According to HISS, a F substitutional on O neighboring a Lu substitutional on Hf in baddeleyite-type hafnia (on the O site with 3 Hf neighbours at a mean 2.08 Å, net spin 0 μB at charge 0 and 1 μB at charge -1) (remark: depends on the cell's size; from an extrapolated curve; such values missed their lab check) has a Franck–Condon energy E<sub>FC</sub> in final charge state -1, from the ground-state geometry of initial charge state 0 of 0.93 eV and a Huang–Rhys factor in charge state -1, starting from the geometry of charge state 0 of 24. According to r2SCAN+rVV10, Sn substituting for Co at the coincidence interface of Si-terminated CoSi<sub>2</sub>(111) with two sheets of graphene (substituting for Co 1.4 Å from the interface plane, one solute atom per 1.10 nm², matched at 3:7 surface cells, rotated by 10.9°, graphene strained by 0.1% and 0.1%) (remark: not checked against measurements; an idealized interface, with no sites tried inside the graphene) has an impurity segregation energy with respect to a substitutional lattice site in bulk CoSi<sub>2</sub> (negative if bound) of -2.73 eV. According to r²SCAN, an ordered alloy with Be on 1 of 16 Cu sites in Cu in Fm-3m (neutral Cu15Be cell of symmetry Im-3m, in tension along [110], other stresses relaxed) (remark: not checked against measurements; earlier instabilities weren't tested) has a tensile σ<sub>ideal</sub> (first true-stress peak) of 4.72 GPa, an engineering strain at the peak of the tensile stress–strain curve of 6.2 % and a relative change in theoretical tensile strength σ<sub>th</sub> vs. the pure host of -13.2 %. According to r2SCAN ΔSCF on HSE06 geometries, a C atom (bonded to 3 Si at 1.85 to 1.86 Å and 1 Sb at 2.16 Å; bonded to the added Sb; 1.4 Å into the 4H-SiC from the interface at the Si face (0001) of 4H-SiC) at a Si dangling bond (backed by three C) with Sb in place of the Si (charge 0; 0.3 Å into the 4H-SiC from the interface at the Si face (0001) of 4H-SiC) in a stack of 4H-SiC slab with SiO<sub>2</sub>-covered polar surfaces (remark: atoms' shifts narrowly missed their lab check; one small model of the interface) has a C 1s CLS vs. the same atom with the defect absent of -0.13 eV. According to HISS, a Ge substitutional on Al in alpha-aluminum oxide in R-3c, #167 (net spin 0 μB at charge +1 and 1 μB at charge 0) (remark: one charge is never the lowest (negative U); such barriers missed their lab check, and real ones can be far lower) has a Marcus activation energy for electron capture by the defect in charge state +1 of 0.02 eV and a hole capture barrier from Marcus theory (initial charge state 0) of 2.28 eV. According to r2SCAN-D4//ωB97X-D3(BJ), the gas-phase dissociative ionization e⁻ + MgCp(SiMe3) → Mg(SiMe3) + Cp⁺ + 2 e⁻ (remark: not checked against measurements) has a 0 K thermochemical limit for the reaction of 11.67 eV. At the LAK on r2SCAN geometries level, an O atom (bonded to 2 In, 1 Ga and 1 Zn; 3.53 Å from the defect) at an O vacancy with one H 6.8 Å away (charge +1; as H on metal; the missing O was bonded to 2 In, 1 Ga and 1 Zn; the metals nearest to the vacant site are Zn at 1.9 Å, In at 1.9 Å, Ga at 2.3 Å, In at 2.5 Å and In at 3.4 Å) in amorphous In-Ga-Zn-O (In:Ga:Zn = 3:2:1) (remark: such values missed their lab check; a learned potential made the glass; includes a lasting rearrangement of the glass) shows a NQCC C_Q for ¹⁷O of 2.01 MHz. According to optB88-vdW//rev-vdW-DF2, chd adsorbed on Mo(110) precovered with 10.7 CO per nm² (1.12 nm² cell, chd: 1,3-cyclohexadiene) (remark: the same calculation in rev-vdW-DF2 missed its lab check on clean surfaces) has an E<sub>ad</sub> (negative = bound) of -0.71 eV. At the harmonic transition-state theory on RPBE//rev-vdW-DF2 level, the elementary step SiH<sub>3</sub>CH<sub>3</sub>* + * → CH<sub>3</sub>* + SiH<sub>3</sub>* on Si-terminated Mo<sub>5</sub>Si<sub>3</sub>(110) (remark: it probably has a faster way to split) shows a 200 °C forward rate constant, log10(k/s⁻¹) of -7.8, a 300 °C forward rate constant, log10(k/s⁻¹) of -4.3, a 400 °C forward rate constant, log10(k/s⁻¹) of -1.8, a 300 °C reverse rate constant per site at unit coverages, log10(k/s⁻¹) of -4.4 and a log10 of the reactive uptake coefficient per gas-surface collision at T = 300 °C of -16.8. At the LAK on r2SCAN geometries level, an O atom (bonded to 3 Ga; to 2 Ga and 1 Zn without the defect; 1.64 Å from the defect) at an O vacancy with one H 3.9 Å away (charge -1; as H on metal; the missing O was bonded to 2 Ga and 1 Zn; the metals nearest to the vacant site are Ga at 1.3 Å, Ga at 2.1 Å, In at 2.1 Å, Ga at 3.3 Å and Ga at 3.4 Å) in amorphous In-Ga-Zn-O (In:Ga:Zn = 1:2:1) (remark: such values missed their lab check; a learned potential made the glass; metals trap two of the electrons, and in HSE06 such forms are almost never as stable as charge +1) shows a NQCC C_Q for ¹⁷O of 5.80 MHz. At the HISS level, Cd on C's site in C in Fd-3m (net spin 1 μB at charge -1 and 0 μB at charge -2) (remark: this method missed its lab check) shows an ε(-2/-1) − E<sub>v</sub> of 3.83 eV and an E<sub>c</sub> − ε(-2/-1) of 2.19 eV. At the r²SCAN level, dangling bond on a Ge atom bonded to three Ge, with added OH, near the interface of GeO<sub>2</sub> on Ge(001) (0.8 Å into the Ge from interface 1) (remark: one site in one model; shallow levels aren't counted; a lower structure may be missing) shows a q for all E<sub>F</sub> within the Ge band gap of 0.00 e. According to LAK on r2SCAN geometries, an O atom (bonded to 1 In and 2 Ga at 1.87 to 2.12 Å) in a-In-Ga-O (cation ratio In:Ga = 1:2) (defect-free, quenched sample 8) (remark: such values missed their lab check; a learned potential made the glass) has a NQCC C_Q for ¹⁷O of 4.91 MHz. According to r2SCAN+rVV10 with HSE06 band edges, Sc on Sb's site in stibnite Sb2S3 in Pnma (on the 4c site with 5 S neighbours at a mean 2.70 Å) (remark: less sure for a partly filled d or f shell) has an ε(0/+2) − E<sub>v</sub> of 0.41 eV, an E<sub>c</sub> − ε(0/+2) of 1.42 eV, an ε(-2/0) − E<sub>v</sub> of 1.44 eV and an E<sub>c</sub> − ε(-2/0) of 0.39 eV. At the GGA-PBEsol level, cation-codoped polar orthorhombic Hf<sub>0.5</sub>Zr<sub>0.5</sub>O<sub>2</sub> containing Y (6.25% of cation sites) and Ta (6.25% of cation sites) ((001) film at -2% biaxial strain, one quasi-random Hf14Zr14Y2Ta2O64 cell, uniform polarization reversal with oxygen crossing the cation planes, through Pbcm) (remark: the same calculation in r2SCAN+rVV10 missed its lab check; real films switch at far lower fields) shows an ideal coercive field from the steepest point of the switching energy profile, forward of 19.3 MV/cm and a backward intrinsic coercive field (maximum-slope estimate from the switching path) of 19.7 MV/cm. At the DD-PBE0 on r2SCAN geometries level, amorphous Ga<sub>2</sub>O<sub>3</sub> with one added Rh atom (mean over cells' lowest sites) (remark: not checked against measurements; a learned potential made the glass; charge or spin leaves the guest in some cells; an electronic state is unsure; this method may prefer other sites) shows an ε(0/+1) − E<sub>v</sub> of 4.16 eV and an ε(-1/0) − E<sub>v</sub> of 4.63 eV.